1. MgZn$_2$Se$_2$Te (space group Cm): PET-OMAD-S (machine-learned potential) volume 25.5 Å^3/atom
2. BaSrCu (space group I4mm): PET-MAD-S 1.6 (machine-learned potential) bulk elastic modulus 19 GPa
3. In$_4$S$_2$Te$_3$Se (space group P1), +1% (010) biaxial strain: HSE06 (remark: without LO-TO splitting) maximum zone-center phonon frequency (no LO-TO splitting) 343 cm-1
4. YScCu$_4$ (space group C2/m): r2SCAN DOS within ~0.2 eV of E$_F$ 0.377 states/eV per atom, shear modulus (VRH average) 27.92 GPa, E$_{Hill}$ 75.57 GPa, Poisson's ratio ν$_H$ in the Hill approximation 0.353, polycrystalline longitudinal sound velocity 4.312 km s⁻¹, speed of sound (shear waves, polycrystal) 2.055 km s⁻¹
5. BaBiNbO6 (space group P312): MS-PBEl electron band mass 0.53 m_0
6. Y4Se3SCl4 (space group Fmm2): vdW-DF3-opt1 volume 27.4 Å^3/atom
7. TaNbWMo$_3$ (space group Pm): r2SCAN electron-phonon coupling strength λ 0.236, mean free path of electrons at 300 K 19.15 nm
8. TiCu2Al (space group Fm-3m), -1.6% biaxial strain in the (001) plane: HISS computed bandgap energy 0.00 eV
9. YLuCu$_2$Te$_4$ (space group P2/m): r2SCAN computed minimum direct energy gap 0.896 eV
10. AgHg$_2$InSeS$_3$ (space group Cm): PBEsol volume 25.4 Å^3/atom
11. Bi$_2$S$_2$Te (space group C2/m), uniaxial strain ∥ [100]: +0.75%: rVV10 (remark: doubtful: it relaxed to a cell whose proportions differ from the given one's by over 8%) lowest zone-center optical phonon frequency (negative if imaginary) 42.47 cm-1
12. B1 magnesium selenide, P = 3 GPa: PBEsol volume 19.4 Å^3/atom
13. AgAuSn$_2$ (space group P4/mmm), same cell size and shape as AgInSn$_2$: HSEsol DOS within ~0.2 eV of E$_F$ 0.364 states/eV per atom
14. Cd$_3$HgS$_4$ (space group P$\bar{4}$3m): LDA (remark: doubtful: it includes the strain energy of another functional's geometry) ΔH$_{mix}$ relative to CdS (F$\bar{4}$3m) and HgS (F$\bar{4}$3m) 2.058 meV per atom
15. Na$_3$HF$_2$ (space group P$\bar{3}$m1): HSE06 computed minimum direct energy gap 6.455 eV
16. EuIrGe2 (space group R-3m): HSE06 Debye temperature derived from elastic moduli 228.6 K
17. SiGe (space group R-3m), +2% biaxial strain in the (11-20) plane: WC strain energy 9.427 meV per atom, average in-plane normal stress (+ tensile, − compressive) 3.371 GPa
18. Mg$_2$CuZnO$_4$ (space group Pmm2): r²SCAN+rVV10 volume 10.7 Å^3/atom
19. Co$_2$HfSi$_2$ (space group I4/mmm), -0.75% (100) biaxial strain: PBEsol (remark: without LO-TO splitting) maximum zone-center phonon frequency (no LO-TO splitting) 543 cm-1
20. Al$_4$PAs$_2$Sb (space group I$\bar{4}$2m): PBEsol lowest zone-center optical phonon frequency (negative if imaginary) 84.29 cm-1
21. Sr$_4$CdCuP$_2$As$_2$ (space group Pm): HSE06 (remark: without LO-TO splitting) maximum zone-center phonon frequency (no LO-TO splitting) 334 cm-1
22. SnSi$_3$Ge$_4$ (space group P3m1), P = 1.5 GPa: PBEsol volume 22.5 Å^3/atom
23. Nb$_2$TaMo (space group Pmmm), same cell size and shape as Nb$_2$WMo: r2SCAN lowest zone-center optical phonon frequency (negative if imaginary) 158.0 cm-1
24. Al4Ge (space group I4/m): mBEEF formation energy per atom 0.06 eV per atom